We ran hybrid DFT (HSE06) on P on Si's site in α-quartz SiO2 in P3221 and found that its (+/-) charge transition level above the VBM is 6.09 eV and its (+/-) charge transition level below the CBM is 1.72 eV. We ran r2SCAN with HSE06 band edges on Al_Pb in Rb₂Li₁₄Pb₃O₁₄ in Immm, orthorhombic (Wyckoff site 2c, atomic coordinates 0.5, 0.5, 0) and found that its unpaired-electron count n_unp at a net charge of +2 is 1, its unpaired-electron count n_unp at a net charge of +1 is 0.00, its unpaired-electron count n_unp at a net charge of 0 is 1 and its unpaired-electron count n_unp at a net charge of -1 is 0.00. When Ru migration by the interstitial mechanism in ZnSe (zinc-blende, charge 0, unpaired electrons: 2) is calculated with hybrid DFT (HSE06) (remark: this method missed its lab check), the migration energy for three-dimensional diffusion is 0.86 eV. When Te on As's site in ZnInAsTe in R3m (in the growth that favours it most) is calculated with r2SCAN+rVV10 with HSE06 band edges, the formation energy with the Fermi level at midgap is 0.09 eV.